Simulation summary

Formula; Symmetry; System; Theory; Remark; Result
barium bismuth antimonide Ba2BiSb2; Immm; r2SCAN-relaxed structure, a < b < c; LAK + Boltzmann transport with a constant mean free path; "the same calculation in r2SCAN missed its lab check; without dispersion, so weakly bound layers or chains may lie too far apart; a component's sign depends on the scattering that is assumed; so anisotropic that a polycrystal's value can lie far from the mean"; "low-field Hall coefficient R0 for H ∥ a at T = 295 K 1.09 ×10⁻¹⁰ m³/C; ordinary Hall coefficient R0 at 295 K in a weak field parallel to b (negative for electron-like carriers) 27.6 ×10⁻¹⁰ m³/C; ordinary Hall resistivity per unit field ρH/B at 295 K for weak B along c (negative for electron-like conduction) 8.86 ×10⁻¹⁰ m³/C; direction-averaged initial slope dρ_H/dB of the ordinary Hall resistivity at 295 K (negative if electron-like) 12.5 ×10⁻¹⁰ m³/C"
amorphous SiO2 with 4.1 OH per nm²; -; "reaction [C2H3O2]* + Ru(EtCp)(dmpd) → dmpd* + [C2H3O2]Ru(EtCp) (Ru(EtCp)(dmpd) = (2,4-dimethylpentadienyl)(ethylcyclopentadienyl)ruthenium) at a full inhibitor layer of acetic acid (bound by AcOH + OH* → C2H3O2* + H2O; 3.4 per nm²), less one molecule per cell,, 1.45 nm² cell"; r2SCAN+rVV10; "not checked against measurements; a higher saddle may lie on the way; from a constrained structure, not a true saddle; one patch of a glass that a learned potential made; the slab has a lower form"; "ΔE‡ relative to the separated reactants 3.53 eV; activation energy from the adsorbed state 4.30 eV"
MoP; P-6m2; free-standing 0.8 nm thick (0001) film, 5 atomic layers, both faces P-terminated, 300 K, current along [1-100]; RPBE on rescaled r2SCAN geometries; not checked against measurements; "ballistic-limit G/W 8.19 G₀/nm; ballistic conductance per unit cross-sectional area 0.793 ×10¹⁵ S/m²; ratio of ballistic conductance per cross-sectional area to that of the bulk 1.33; conductivity relative to bulk at the same constant relaxation time 0.586"
the reaction Al(N(CH3)2)2* + RhCl3* → Al(N(CH3)2)2Cl* + RhCl2* on Al/Rh-terminated RhAl(110); -; -; rev-vdW-DF2; this method puts whole depositions too far uphill; reaction energy E_rxn, non-interacting separate adsorbates -1.11 eV